- potassium hexafluoroosmate(V) (space group R-3), (11-20) slab, d_slab = 3.8 Å: GGA-PBEsol electron affinity 5.51 eV
- Hf2TiIrO8 (space group Cmm2), (010) surface, 10.1 Å film: GGA-PBEsol density of states within about 0.2 eV of the Fermi level 0.295 states/eV per atom, spin polarisation near the Fermi level -68.65 %, largest spin moment on one atom 0.618 μB
- ordered Ga0.75Al0.25P0.5As0.5 (space group Cmm2), O_P center, 1-in-8 replacement: MS-PBEl net spin moment of the cell 0.926 μB, largest spin moment on one atom 0.198 μB
- Mn2YSi2 (space group I4/mmm), (1 0 0) slab, d_slab = 5.8 Å: PET-OMat-S (machine-learned potential) surface energy 1.91 J/m2
- ordered Bi2Te0.5S2.5 (space group Pmn21): MACE-MPA-0 (machine-learned potential) (remark: doubtful: it includes the strain energy of another functional's geometry) energy of mixing from Bi2S3 and Bi2Te3 in the Pnma structure 29.02 meV/atom
- ordered Hf0.5Zr0.5As0.5P0.5 (space group P-3m1), (11-20) slab, d_slab = 3.7 Å: GGA-PBEsol work function 4.63 eV
- AuNiPd2 (space group P4/mmm), (1 1 0) slab, d_slab = 5.9 Å: HSE12 (remark: doubtful: the cells may be in different spin or electronic states, so their differences needn't come from the stated change) density of states within about 0.2 eV of the Fermi level 0.231 states/eV per atom, spin polarisation near the Fermi level -11.03 %
- YGaCu2O4 (space group Imm2): SevenNet-l3i5 (machine-learned potential) shear modulus (Hill average) 41.05 GPa, Young's modulus (Hill average) 111.2 GPa, highest zone-centre vibration of the computed cell 707.5 cm⁻¹, energy of mixing from YCuO2 and GaCuO2 in the P63/mmc structure 68.43 meV/atom, Poisson's ratio (Hill average) 0.354, longitudinal speed of sound in a polycrystal 5.809 km/s
- Pd5AuAg2 (space group Pbam), neutral Ag vacancy, 32-atom cell: HSE density of states within about 0.4 eV of the Fermi level 0.618 states/eV per atom
- CaMg2Cu4, (100) film, about 13 Å thick (on the ordered crystal's own axes), with Ag for the outermost Cu: HSE calculated band gap 0.00 eV
- ordered ZnS0.125Te0.875 (space group R3m), neutral Va_Zn center (site 8 of 8), supercell of 48 atoms: HLE16 calculated widest gap near the Fermi level 1.817 eV, calculated gap between filled and empty levels 0.000 eV
- ordered WS0.5Se0.5Te (space group P3m1), As_Se center, 1-in-4 replacement: r2SCAN+rVV10 substitution energy 1.43 eV
- ZnBeS2 (space group Pmn21), (1 0 0) slab, d_slab = 10.8 Å: rev-vdW-DF2+U electron affinity 3.31 eV
- Ga4Ir2Sc (space group R-3m): r2SCAN+D3(BJ)+SOC density of states within about 0.2 eV of the Fermi level 0.414 states/eV per atom
- GaIr2Ti8 (space group C2/m), (1 1 0) slab, d_slab = 8.2 Å: HSE calculated band gap 0.00 eV
- ordered InAs0.25Sb0.75 (space group Pm), neutral Va_Sb center (site 1 of 3), supercell size: 32 atoms, reference: pure elements: r²SCAN defect formation energy 2.57 eV
- Ge11Si (space group C2): HSE calculated widest gap near the Fermi level 0.825 eV, calculated gap between filled and empty levels 0.825 eV
- C40 TiSi2 (space group P6222), (0001) surface, 4.4 Å film: PBEsol+DMFT largest lasting moment of a d shell in the paramagnet 0.171 μB, largest instantaneous moment of a d shell 1.646 μB, mass enhancement of the quasiparticles 1.113
- MoTaS3Te (space group Pm), Cl_S center (site 1 of 6), 1-in-12 replacement: rVV10 substitution energy 0.54 eV
- Nb2Ti3C2N3 (space group I4/mmm), P_N center (next to 2 Nb and 4 Ti), 1-in-15 replacement: HISS density of states within about 0.4 eV of the Fermi level 0.272 states/eV per atom
- ZnAu2Ni, thin (110)-oriented layer, approximately 8 Å thick, with Cu on the outermost Au sites: GGA-PBEsol work function 4.53 eV
- MnBaS2O8 (space group R-3), H_O center (3-fold site), 1-in-32 replacement: r²SCAN lattice constant a 4.948 Å, lattice constant c 22.20 Å, change in volume per atom 0.241 %
- Ag2Pt (space group P-3m1): r2SCAN+SOC calculated band gap 0.00 eV
- RbFrO4 (space group C2/m), (0 1 0) slab, d_slab = 6.4 Å: r²SCAN mean distance to the nearest neighbour 1.853 Å, distance between the film's outermost nuclei 4.310 Å, shortest distance between two atoms 1.305 Å
- HfMnAs2O8 (space group I-4m2), F_O center (2-fold site), 1-in-24 replacement: HSE (remark: not the ground state) calculated widest gap near the Fermi level 1.802 eV, calculated gap between filled and empty levels 1.802 eV, net spin moment of the cell 16 μB, largest spin moment on one atom 4.503 μB
- ordered Ta2W2.5Mo0.5 (space group P4/mmm): r²SCAN lattice constant a 3.209 Å, lattice constant c 16.09 Å, density 17.43 g/cm³, mean distance to the nearest neighbour 2.772 Å, shortest distance between two atoms 2.747 Å
- MgZn5SeTe5 (space group P1), Hg substituting for Zn (site 1 of 5), 1 in 10: r²SCAN lattice constant a 4.321 Å, lattice constant b 7.117 Å, lattice constant c 11.47 Å, mean distance from the doped site to its 4 nearest neighbours 2.778 Å, change in volume per atom 1.850 %
- AlNiPtLa (space group R3m), Fe_Al center, 1-in-8 replacement: r²SCAN density of states within about 0.4 eV of the Fermi level 0.565 states/eV per atom, spin polarisation near the Fermi level -8.84 %, largest spin moment on one atom 3.049 μB
- V4Ru3Co (space group P4/mmm): MACE-MPA-0 (machine-learned potential) volume 13.2 Å³/atom
- AlB2-type yttrium diboride, W_Y center, 1-in-18 replacement: r²SCAN lattice constant a 3.277 Å, lattice constant c 3.829 Å, mean distance from the doped site to its 12 nearest neighbours 2.610 Å, change in volume per atom -2.272 %
- RuCoNi6Si8 (space group Pm), Ge substituting for Si (site 7 of 8), 1 in 16: r2SCAN+rVV10 density of states within about 0.4 eV of the Fermi level 0.274 states/eV per atom
- Ti4PdZn (space group P4/mmm): PET-OMat-S (machine-learned potential) shear modulus (Hill average) 38.90 GPa, Young's modulus (Hill average) 105.0 GPa, elastic constant C11 171.3 GPa, elastic constant C12 70.48 GPa, elastic constant C13 112.1 GPa, elastic constant C33 120.5 GPa